| formula | space group | case | theory | remark | result |
|---|---|---|---|---|---|
| NiNb2As | P21/m, monoclinic | - | DFT (PBEsol) | - | electronic density of states near the Fermi level (within about 0.2 eV) 0.627 states/eV per atom |
| AlNi2Mg | Fm-3m, cubic | - | mBEEF | - | electronic density of states near the Fermi level (within about 0.2 eV) 0.558 states/eV per atom; Fermi-surface average of vF 5.844 10⁵ m/s |
| ScTi3 | Pmmn | (001) surface, 10.4 Å film | GAM | - | electronic density of states near the Fermi level (within about 0.2 eV) 1.627 states/eV per atom |
| Cu2NiLa | R3m, rhombohedral | - | optB86b-vdW | - | electronic density of states near the Fermi level (within about 0.2 eV) 0.566 states/eV per atom; Fermi-surface average of vF 3.496 10⁵ m/s |
| Ti6MoCo5 | Cmmm | (010) surface, 6.3 Å film | HSE06 hybrid DFT | doubtful | electronic density of states near the Fermi level (within about 0.2 eV) 0.401 states/eV per atom |
| Al3CuRu2 | P4/nmm, tetragonal | (100) face, 10.6 Å thick | DFT (PBEsol) | doubtful | electronic density of states near the Fermi level (within about 0.2 eV) 0.435 states/eV per atom |
| MgSr5 | - | film, in (10-10) orientation,, ~12 Å thick ({11-20} of the parent hexagonal lattice) | DFT-LDA | doubtful | electronic density of states near the Fermi level (within about 0.2 eV) 0.607 states/eV per atom |
| Al3NiMn2 | P4/mmm, tetragonal | - | HSE06 hybrid DFT | - | electronic density of states near the Fermi level (within about 0.2 eV) 0.330 states/eV per atom; spin polarization near the Fermi level -25.57 %; maximum local spin moment 3.607 μ_B |